Simulation summary

Within DFT (r2SCAN), a neutral missing beryllium atom in francium beryllium hydride (Fr2BeH4) in No. 62 (Be-rich) is found to have an E_form of 2.21 eV. A neutral missing tellurium atom in InSiTe in No. 166 (Te-rich) was studied in r²SCAN+rVV10, where its E_form equals 1.55 eV. Within DFT (r2SCAN), a neutral Ca vacancy in Sr4CaO5 in I4/m (Ca-rich) is found to have an E_form of 8.47 eV. A neutral missing titanium atom in Ti-Ga compound Ti2Ga in No. 194 (site 2a at 0 0 0, Ti-rich) was studied in DFT (r2SCAN), where its E_form equals 1.71 eV.